Sc3TiN4 in Cmmm was studied in r2SCAN, from the Fermi surface, where its mean plasma frequency equals 4.76 eV.

hexagonal Sn₂MoS₂ in No. 187 was studied in r2SCAN, from the Fermi surface, where its mean plasma frequency equals 6.57 eV.